DFT results

r2SCAN+rVV10 predicts that NaCd2Cl5 in Cmcm has an electron effective mass along a of 0.38 m0, an electron effective mass along the c axis of 0.43 m0 and an effective mass of electrons along the crystallographic b axis of 0.63 m0. r2SCAN+rVV10 predicts that KTlIn2Te4 in I422 has an in-plane electron effective mass m*ab of 0.48 m0 and an electron effective mass along the c axis of 0.17 m0. r2SCAN+rVV10 gives C15H18O5S2 in Cc an electron effective mass at 3° from [10−1] of 7.0 m0 and an electron effective mass at 15° from [101] of 16 m0. r2SCAN+rVV10 gives KAg2TaSe4 in Ama2 an electron effective mass along a of 0.72 m0, an electron effective mass along the c axis of 1.6 m0 and an effective mass of electrons along the crystallographic b axis of 6.6 m0. DFT (r2SCAN) gives Ca2YPaN4 in P2/m an electron effective mass at 3° from [101] of 0.38 m0, an effective mass of electrons along the crystallographic b axis of 0.45 m0 and an electron effective mass at 3° from [10−1] of 1.8 m0. r2SCAN+rVV10 predicts that C21H28N2O6 in P1 has an electron effective mass at 8° from the a axis of 18 m0 and an electron effective mass me* at 18° from c of 48 m0. r2SCAN+U gives Cu2FeIrO4 in P-3m1 an in-plane electron effective mass m*ab of 13 m0. DFT (r2SCAN) predicts that Gd(TeO3)Br in Pnma has an effective mass of electrons along the crystallographic b axis of 1.2 m0, an electron effective mass along a of 20 m0 and an electron effective mass along the c axis of 28 m0.